DFT results

| Compound | Space group | System | Method | Remark | Result |
|---|---|---|---|---|---|
| Hg₅Zn₂Se₇ | P1 | substitutional antimony impurity at the selenium site (site 2 of 4), 1 out of 14 | r2SCAN+SOC | doubtful: it includes the strain energy of another functional's geometry | substitutional energy 1.53 eV |
| Pd2Au2Ag3 | C2/m | (110) surface, 3.7 Å film | EAM (force field) | - | γ_surf 1.53 J m⁻² |